PBEsol+U+V gives FeAlF5 (space group Immm, no. 71) a d character of the VBM (PBEsol+U+V) of 91 %, an average Hubbard interaction ⟨U⟩ by the linear-response (LR) method of 6.98 eV and a linear-response inter-site V averaged over the ligands of 1.22 eV. PBEsol+U+V predicts that LiFeAlF6 (space group C2, no. 5) has a d character of the VBM (PBEsol+U+V) of 86 %, an average Hubbard interaction ⟨U⟩ by the linear-response (LR) method of 6.71 eV and a linear-response inter-site V averaged over the ligands of 1.18 eV. PBEsol+U+V predicts that Ca2MnWO6 (space group R3, no. 146) has a d character of the VBM (PBEsol+U+V) of 25 %, an average Hubbard interaction ⟨U⟩ by the linear-response (LR) method of 7.07 eV and a linear-response inter-site V averaged over the ligands of 1.14 eV.